Calculated properties

## wurtzite-structure ZnO with 8.33% of its cation sites occupied by Be, (0001) film at -1% biaxial strain, one quasi-random Zn44Be4O48 cell
r2SCAN+rVV10 results
remark: not checked against measurements
static permittivity perpendicular to c (at fixed strain): 8.46
static permittivity along c (at fixed strain): 9.22

## Mg/Ti co-substituted wurtzite AlN with cation-site fractions of 12.5% Mg and 12.5% Ti, stress-free, one quasi-random Al36Mg6Ti6N48 cell
r²SCAN results
static permittivity perpendicular to c (at fixed strain): 8.99
static permittivity along c (at fixed strain): 11.42